According to r2SCAN, an O atom (bonded to 1 Ga and 2 Zn; 3.33 Å from the defect) at an O vacancy with one H 2.4 Å away (charge -1; as H on metal; the missing O was bonded to 1 Ga and 3 Zn; the metals nearest to the vacant site are Zn at 1.6 Å, Ga at 1.8 Å, Zn at 2.0 Å, Zn at 2.5 Å and Zn at 3.5 Å) in amorphous Ga-Zn oxide (Ga:Zn = 1:2) (remark: such values missed their lab check; a learned potential made the glass; metals trap two of the electrons, and in HSE06 such forms are almost never as stable as charge +1) has a ¹⁷O QCC (C_Q) of 4.15 MHz and an asymmetry parameter η of the electric field gradient tensor of 0.39.
According to binary-encounter-Bethe (BEB) theory on G0W0 levels//ωB97X-D3(BJ), gaseous Si(CH2tBu)(OMe)3 (name: trimethoxy(neopentyl)silane) (remark: not checked against measurements) has an electron energy at which the ionization cross section peaks of 77 eV.